DFT results

Crystal  Space group  System  Theory  Result
mullite-type Bi$_2$Al$_4$O$_9$  -  vanadium on the Bi site  the study of a defect (r2SCAN, against HSE06's band edges)  defect formation energy E$_f$ (E$_F$ at midgap, most favorable chemical potentials) 2.12 eV
3R-MoSe2  R3m  interstitial S  the study of a defect (r2SCAN+rVV10, against HSE06's band edges)  defect formation energy E$_f$ (E$_F$ at midgap, most favorable chemical potentials) 2.93 eV; interstitial formation energy at mid-gap (elemental reference) 2.57 eV
monoclinic Ca$_2$Hf$_3$O$_8$  C2/m  Ag interstitial (Ag$_\text{i}$)  the study of a defect (r2SCAN, against HSE06's band edges)  defect formation energy E$_f$ (E$_F$ at midgap, most favorable chemical potentials) 2.32 eV; interstitial formation energy at mid-gap (elemental reference) 2.32 eV
β-barium orthotitanate  -  interstitial O (O$_\text{i}$)  the study of a defect (r2SCAN, against HSE06's band edges)  defect formation energy E$_f$ (E$_F$ at midgap, most favorable chemical potentials) 0.75 eV; interstitial formation energy at mid-gap (elemental reference) -0.35 eV